First-principles data

At the r2SCAN+rVV10 level, one Ta atom on free-standing pristine monolayer 1H-MoS2, at 4% biaxial tension (at the transition state for passing through) (remark: the spin state depends on the k-mesh; the highest hop lies on one face, not in the crossing) shows a Ta magnetic moment (Hirshfeld) of 2.56 μB and a net spin moment of 5 μB.